| compound | symmetry | case | theory | remark | work function φ [eV] |
|---|---|---|---|---|---|
| Ti4FeNi | Cmmm | (100) surface, 8.4 Å film | r²SCAN | - | 3.98 |
| YZrAs | - | (100) film, about 8 Å thick (on the ordered crystal's own axes) | HSE06 | - | 3.65 |
| (11-20)-oriented intermetallic IrCo3Ni2 surface | P3m1 | 6.4 Å film | HSE06 | - | 4.33 |
| AuAgIn4 | P4/mmm | (101) surface, 7.6 Å film | r²SCAN | - | 4.00 |
| (010)-oriented intermetallic CaIrGaSn surface | Cmc21 | 10.5 Å film | r2SCAN+SOC | - | 2.92 |
| niobium telluride NbTe5 | Cmcm | two-dimensional crystal, 2 layers | LDA | - | 4.39 |
| WSi2C3 | I-4m2 | (100) surface, 7.8 Å film | PBEsol | - | 4.98 |
| FePt3 | I4/mmm | (100) surface, 7.7 Å film | r²SCAN | - | 5.11 |
| strontium palladium antimonide SrPdSb | P63/mmc | (11-20)-oriented surface, 4.5 Å film | HISS | - | 4.35 |
| HfZrNbS6 | - | neutral Nb-on-Zr antisite in a sheet, 36-atom cell | r2SCAN+SOC | - | 5.63 |
| zirconium indium nitride Zr2InN | Cmcm | (001)-oriented surface, 4.6 Å film | HSE06 | - | 3.42 |
| intermetallic NiAu2Zn | - | (110) thin film, about 8 Å thick | HSE06 | - | 4.76 |
| bismuth arsenide BiAs3 | R-3m | (0001)-oriented surface, 11.0 Å film | PBEsol | doubtful | 4.46 |
| (100)-oriented intermetallic MnCoGa surface | I4mm | 4.4 Å film | r²SCAN | - | 3.94 |
| titanium indium oxide Ti6In2O | Fm-3m | (111)-oriented surface, 19.1 Å film | HSE06 | - | 4.41 |
| Zr2AlC | R-3m | (11-20) surface, 4.9 Å film | r2SCAN+SOC | - | 3.46 |
| intermetallic Ta3W2Mo | - | (100) thin film, about 8 Å thick (on the ordered crystal's own axes) | HSE06 | - | 3.85 |
| (100)-oriented intermetallic BaAu2InSn surface | I-4m2 | 4.6 Å film | HSEsol | - | 3.64 |
| intermetallic Fe2Co3 | - | (0001) thin film, about 8 Å thick ({111} on the underlying cubic axes), with Mn for the outermost Co | N12 | - | 3.33 |
| intermetallic RuIr2Co2 | - | (0001) thin film, about 10 Å thick (on the ordered crystal's own axes), with Cu for the outermost Ir | LDA | - | 4.77 |
| vanadium rhodium carbide V2RhC | P63/mmc | (11-20)-oriented surface, 4.2 Å film | LDA | - | 4.21 |
| (010)-oriented arsenopyrite-type FeAsSe surface | - | 8.7 Å film | r²SCAN | - | 4.71 |
| Sr2Ca6Ir | Fm-3m | (111) surface, 6.5 Å film | r²SCAN | - | 2.71 |
| Sc3RhGaAl2Sn2 | Amm2 | (010) surface, 17.9 Å film | SG4 | - | 3.71 |
| (110)-oriented intermetallic Y3Ag2In surface | P4/mmm | 7.6 Å film | HSE06 | - | 3.45 |
| (110)-oriented intermetallic Pd2InGa surface | P4/mmm | 6.5 Å film | r²SCAN | - | 4.64 |
| CdSnAsSb | R3m | (11-20) surface, 6.7 Å film | r2SCAN+SOC | - | 4.97 |
| (11-20)-oriented intermetallic CoNiCu4 surface | P3m1 | 3.7 Å film | AM05 | - | 4.11 |
| nickel selenide NiSe | - | (110) thin film, about 9 Å thick, with Te for the outermost Se | PBEsol | - | 4.53 |
| (11-20)-oriented intermetallic CoAg2Al2 surface | R3m | 5.6 Å film | r²SCAN | - | 4.07 |
| (110)-oriented intermetallic Rh4CoNi5 surface | C2/m | 10.5 Å film | HSE06 | doubtful: the run may have ended in a false, metastable or unconverged electronic or spin state | 4.19 |
| rubidium potassium arsenide RbK5As2 | P3m1 | (11-20)-oriented surface, 8.7 Å film | PBEsol | doubtful | 2.29 |